## reaction cyclo[C(CH(CH3)2)CHCHC(CH3)(O)CHCH]* → cymene* + O* on Ru(10-11), cymene: p-cymene
rev-vdW-DF2 results
remark: this method missed its lab check
activation energy from the adsorbed reactant: 0.42 eV

## perfect crystal of fcc Cu, pulled normal to (310) at 0 K with the lateral lattice held and no shear, in its smallest cell, which allows no slip
r²SCAN results
remark: not checked against measurements
ideal tensile strength (maximum normal stress): 24.0 GPa

## free-standing (112) slab of tetragonal (P42/nmc) Hf0.5Zr0.5O2 with 8 cation layers, indexed on a 3.6 × 3.6 × 5.2 Å cell, Hf and Zr in alternate planes, with 5 H2O taken up on each face per 37 Å² cell
r2SCAN on r2SCAN+rVV10 geometries results
remark: not checked against measurements; the film left that phase as it relaxed, and what it became depends on the search
slab energy in excess of the bulk crystal and free H2O at 0 K, divided by the total area of both surfaces: -1.105 J/m2
formation energy relative to monoclinic P21/c bulk and gas-phase H2O at 0 K: -202.1 meV per cation

## bare amorphous InGaZnO4, surface In atom (bonded to 3 O, and to C of the adsorbate; 0.6 Å below the adsorbate-free surface's top heavy atom) beside reacted InEt3 (split into C4H10In (on O) and C2H5 (on In)), coverage 0.86 per nm²
r2SCAN ΔSCF on r2SCAN+rVV10 geometries results
remark: its lab check passed, but had no case like this; one small patch, and a learned potential made the glass; its calibration, in a metal, may not carry over; other products may be lower
indium 3d5/2 ionisation energy referred to the adsorbate-free surface's vacuum level after calibration against a single measured line: 450.36 eV

## 2-atom Cu cluster on hydroxylated α-Al2O3(0001), with 15.3 bridging OH per nm², lowest form found, unreacted with the surface
r2SCAN+rVV10 results
remark: this method missed its lab check
binding energy per atom relative to isolated adatoms (positive = bound): 0.84 eV
energy to remove one atom from the cluster as an isolated adatom: 1.69 eV
formation energy per atom relative to the bulk metal: 2.19 eV
cohesive energy per atom of the adsorbed cluster, including its bonding to the surface, vs. free atoms (positive = bound): 1.95 eV

## 4H-SiC (space group P63mc), interstitial H next to interstitial N, net spin 1 μB at charge +1 and 0 μB at charge 0
DD-r2SCAN results
remark: such values missed their lab check
E(q = +1, Req of q = 0) − E(q = +1, Req of q = +1): 0.49 eV
electron–phonon coupling strength (Huang–Rhys factor) in charge state +1, from the geometry of charge state 0: 5.6
effective phonon frequency ħΩ for charge state +1 in the +1/0 configuration coordinate diagram: 82 meV
E(q = 0, Req of q = +1) − E(q = 0, Req of q = 0): 0.52 eV
electron–phonon coupling strength (Huang–Rhys factor) in charge state 0, from the geometry of charge state +1: 5.6
effective phonon frequency ħΩ for charge state 0 in the +1/0 configuration coordinate diagram: 87 meV

## glassy ZrSiO4, one He atom, at one cell's bottleneck, in a ring of 5 Zr, 4 Si and 9 O atoms, centred 2.05 Å from the nearest atom of the undisturbed glass, closest contact He to O 2.22 Å
PBE0-D3(BJ) on r2SCAN+rVV10 geometries results
remark: the same calculation in r2SCAN+rVV10 missed its lab check on average over such films; a learned potential made the glass
overall permeation barrier along the optimal minimum-energy path (MEP) through the glass, referenced to the isolated gas species: 0.45 eV
diffusion activation energy ED (maximum along the most favourable pathway through the glass, measured from the most stable site): 0.42 eV

## tetragonal perovskite BaO3Ti, Zr_Ba, with the pure elements as reservoirs
rev-vdW-DF2 with HSE06 band edges results
remark: the perfect host is probably unstable at 0 K; not checked against measurements
formation energy ΔEf with the Fermi level at the center of the bandgap: -1.20 eV
most stable charge state with the Fermi level at midgap: 2 e

## gaseous HfCl4(OMe2), name: tetrachloro(dimethyl ether)hafnium
ωB97M-V//ωB97X-D3(BJ) results
Cl 3p weight in the hole orbital created by vertical ionization: 99 %
root-mean-square orbital radius r_rms of the electron removed by vertical ionization: 2.2 Å

## OSG (SiCOH) with one methyl group per three Si atoms (modeled as Si30C10O55H30), one NH3 molecule, at one cell's bottleneck, in a ring of 10 Si and 10 O atoms, centred 0.9 Å from the nearest atom of the undisturbed glass, closest contact H to O 2.10 Å, at the transition state
r2SCAN+rVV10 results
remark: the glass is a bond-switching model; a lower path may be missing
ω_harm of the guest (highest mode, fixed host): 3620 cm⁻¹
ω_harm of the guest (2nd highest mode, fixed host): 3590 cm⁻¹
3rd highest harmonic frequency of the guest (host atoms fixed): 3470 cm⁻¹
4th highest harmonic frequency of the guest (host atoms fixed): 1650 cm⁻¹
5th highest harmonic frequency of the guest (host atoms fixed): 1620 cm⁻¹
6th highest harmonic frequency of the guest (host atoms fixed): 1040 cm⁻¹

## C2 adsorbate on Ni-terminated δ-Ni2Si(100) (lattice axes b < a < c)
RPBE//rev-vdW-DF2 results
remark: the same calculation in rev-vdW-DF2 missed its lab check
ΔEf [CH4(g)/H2(g) reference]: 4.37 eV

## dissociative electron ionisation of an isolated RhFCl molecule giving neutral RhCl, F⁺ and 2 outgoing electrons
CCSD(T)//ωB97X-D3(BJ) results
remark: not checked against measurements
thermochemical threshold Eth(0 K): 21.38 eV

## Re adatom on freestanding O-doped divacancy graphene with 4 O atoms substituted at the vacancy edge, where it lands
r2SCAN+rVV10 results
remark: this method missed its lab check
d⊥ from the sheet mid-plane: 0.39 Å

## clean AlN(10-10), reaction Ga(CH3)3(g) → Ga(CH3)2* + CH3* (dissociative adsorption; Ga(CH3)2 goes to the N atom and CH3 to the Al atom) at two bonded surface atoms (bare Al and bare N), 1.23 nm² cell
r2SCAN+rVV10 results
zero-point correction to ΔE_rxn, from the separated reactants to the product: 0.04 eV

## gas-phase reaction MoOCl4 + Si(OH)(OSiH3)3 → MoO(OSi(OSiH3)3)Cl3 + HCl, second reactant: a molecular model of a lone silanol; surface modeled: silica
PBE0-D3(BJ)//ωB97X-D3(BJ) results
remark: not checked against measurements
ΔH‡ (298 K, singlet path, vs. separated reactants): -0.9 kJ mol⁻¹

## gas-phase reaction CoCl2(PH3) → CoCl2 + PH3
PBE0-D3(BJ) results
d(Co-P) to the leaving ligand in the reactant: 2.394 Å
cumulative Wiberg-Mayer bond order of the leaving ligand to the remaining fragment: 0.39
relaxed force constant of the bond that breaks: 75 N/m
net Bader charge on the leaving group in the reactant: 0.19 e
non-ZPE-corrected dissociation energy to fragments in their unrelaxed geometries: 100 kJ mol⁻¹

## Hf-site Se in free-standing 1T-HfSe2 single layer
dielectric-dependent range-separated hybrid r2SCAN results
remark: one charge is never the lowest in HSE06 (negative U); such values missed their lab check
(0/-) thermodynamic transition level above the valence band edge: 1.78 eV
(0/-) thermodynamic transition level below the conduction band edge: 0.28 eV
(0/-1) charge transition level relative to the vacuum level: -4.71 eV
(-/2-) thermodynamic transition level above the valence band edge: 1.67 eV
(-/2-) thermodynamic transition level below the conduction band edge: 0.39 eV
(-1/-2) charge transition level relative to the vacuum level: -4.82 eV

## monoclinic HfO2 (space group P21/c), F on O's site next to interstitial F, in its lowest form at each charge
DD-r2SCAN results
remark: not checked against measurements
lowest principal elastic dipole moment at charge 0 (positive sign: defect expands the lattice): -2.8 eV
P2 (q = 0), elastic dipole tensor eigenvalue with P1 ≤ P2 ≤ P3 (positive for expansion): 2.0 eV
largest principal value of the elastic dipole tensor in charge state 0 (positive for lattice expansion): 5.5 eV

## (CH3)3CNH2 adsorbed on the nitrogen-terminated (10-11) face of epsilon-phase TaN
detailed balance with unit sticking on RPBE//rev-vdW-DF2 results
remark: the same calculation in rev-vdW-DF2 missed its lab check on binding energies
log10 k_des(200 °C) in s⁻¹: 7.1
log10 k_des(300 °C) in s⁻¹: 8.8
log10 k_des(400 °C) in s⁻¹: 10.0

## GaN (gallium nitride), In_Ga, neutral, 1e20 defects/cm³, 300 K, relaxation-time approximation
HSE06 (partly with r2SCAN force constants) + T-matrix and Boltzmann transport results
remark: the same calculation in r2SCAN missed its lab check
upper cutoff frequency for 50% of the cumulative phonon thermal conductivity: 2.3 THz
phonon mean free path at 50% cumulative thermal conductivity: 640 nm

## β-N4Si3, Re_Si, net spin 1 μB at charge 0 and 0 μB at charge -1
r²SCAN results
remark: this method missed its lab check
(0/-) thermodynamic transition level above the valence band edge: 2.93 eV
(0/-) thermodynamic transition level below the conduction band edge: 2.06 eV

## heavily Sn-doped 4H-SiC (P6_3mc) with 2.78% substitution on the C sublattice (1.3×10²¹ cm⁻³), periodic array of neutral dopants, site beside 4 Si (hexagonal), at the undoped r2SCAN lattice, site symmetry 3m, no spin-orbit coupling
LAK on r2SCAN geometries results
remark: not checked against measurements; another form is close in energy, and other methods may prefer it; the valence band edge is ill-defined
calculated mean energy of the Sn p level in the gap (above the valence band edge): 0.77 eV
calculated bottom of the Sn p level in the gap (above the valence band edge): 0.19 eV
calculated top of the Sn p level in the gap (above the valence band edge): 1.42 eV
in-gap Sn p-level filling: 100 %
share on Sn of the Sn p level in the gap: 35 %

## bimolecular gas-phase exchange Ir(CH2CHCH2)(CO)3 + AlCl3 → IrCl(CO)3 + Al(CH2CHCH2)Cl2
ωB97M-V//ωB97X-D3(BJ) results
remark: not checked against measurements
enthalpy of reaction at 298 K: 77.1 kJ mol⁻¹
ΔG of reaction at 100 °C and 1 bar: 64.8 kJ mol⁻¹
ΔG of reaction at 200 °C and 1 bar: 61.6 kJ mol⁻¹
ΔG of reaction at 300 °C and 1 bar: 58.5 kJ mol⁻¹
ΔG of reaction at 400 °C and 1 bar: 55.3 kJ mol⁻¹

## Rh-Al compound RhAl (space group No. 221), freestanding 1.12 nm thick membrane with (111) surface orientation, made, 13 atomic layers, both faces Al-terminated, 300 K, current along [1-21]
r²SCAN results
remark: not checked against measurements
G_ball/W: 8.40 G₀/nm
conductance per unit cross-section in the ballistic limit: 0.583 ×10¹⁵ S/m²
ballistic conductance per unit area relative to bulk: 1.37
bulk-normalized conductivity (CRTA, same τ as bulk): 0.953